Simulation summary

At the HSE06 on r2SCAN geometries level, an O atom (bonded to 2 Ga and 2 Zn; 3.34 Å from the defect) at an O vacancy (charge +2; the missing O was bonded to 2 Ga and 1 Zn; nearest metals Ga at 1.8 Å, Ga at 2.0 Å, Zn at 2.3 Å, Zn at 3.0 Å and Zn at 3.7 Å) in amorphous InGaZnO4 of low density (5.24 g/cm³) (remark: such values missed their lab check; a learned potential made the glass; includes a lasting rearrangement of the glass) shows a ¹⁷O quadrupolar coupling constant C_Q of 3.83 MHz.